Computed values

Within HSE06 hybrid DFT, Rh_Hf in monoclinic hafnium oxide (space group P2_1/c, No. 14) (net spin 2 μB at charge +1 and 1 μB at charge 0) (remark: the spin is unsure; such values missed their lab check) is found to have an emission bandwidth at 0 K for electron capture by a center of charge +1 of 0.48 eV.